According to PBEsol, ScInN2 (#156) (-0.75% biaxial strain in the (0001) plane) has a wavenumber of the lowest-lying optical phonon at the Brillouin zone centre (negative if imaginary) of 117.8 cm^-1 and a mean electronic dielectric constant ε∞ of 6.886.